First-principles data

At the r²SCANh level, Sb2S3 (P21/m) shows a calculated min. direct gap of 1.609 eV and a median photon energy of the optical transitions of 3.555 eV. When Sb2S3 (Pnma) is measured, the smallest direct gap is 1.72 eV (single crystal, optical absorption).
At the r²SCAN level, C3H5NS2 (P-1) shows a conduction-band effective mass of 3.41 m_e.
At the vdW-DF-C09 level, TaHf2S3Se3 (Cm) shows a N(E) within ~0.2 eV of EF of 0.334 states/eV per atom.
At the PBEsol level, Y5Si2O12 (C2/m) shows a N(E) within ~0.4 eV of EF of 0.528 states/eV per atom.
At the r²SCAN+rVV10 level, Sn2AlTaO6 (R-3) (on the lattice of Ge2AlTaO6) shows a conduction-band effective mass of 0.96 m_e.
According to r²SCAN, Ag2FeSnS4 (Fmm2) (+2% biaxial strain in the (001) plane) has a calculated band-gap energy of 0.32 eV.
According to PBEsol, In2AgAu3Sn3 (P3m1) (+6.75% shear strain between [11-20] and [0001]) has an E_strained − E_unstrained of 4.418 meV per atom and a shear stress of 1.020 GPa.
At the r²SCAN+rVV10 level, Nb2Sn2S7Se (P3m1) shows a N(E) within ~0.4 eV of EF of 0.464 states/eV per atom.
At the MACE-MPA-0 (machine-learned potential) level, La6Al2NO (Fm-3m) (-3% biaxial strain in the (110) plane) shows an E_strained − E_unstrained of 18.17 meV per atom and an average in-plane stress (tensile positive) of -3.900 GPa.
According to HISS, Co2NiAgAl4 (Pmm2) has a N(E) within ~0.2 eV of EF of 0.170 states/eV per atom, a spin polarisation near the Fermi level of -5.08 % and a largest on-site spin moment of 1.598 μ_B.
According to r²SCAN, AgHg2AlS4 (I-42m) has an atomic volume of 23.6 Å^3/atom.
According to PBEsol, La2MnO4 (Cmce) (on the lattice of La2CuO4) has a calculated band-gap energy of 0.00 eV.
At the r²SCAN+SOC level, HfZrW2Si4 (Pmmm) shows a N(E) within ~0.2 eV of EF of 0.528 states/eV per atom.
At the SCAN level, CdGeZn2O4 (P2/m) shows a calculated band-gap energy of 1.05 eV.
At the HSE06 level, PbSnSeTe (P4mm) shows a calculated band-gap energy of 0.34 eV.
At the r²SCAN level, SrPd2SnP (I4mm) (+2.4% biaxial strain in the (001) plane) shows an out-of-plane strain normal to (001) of -2.680 %.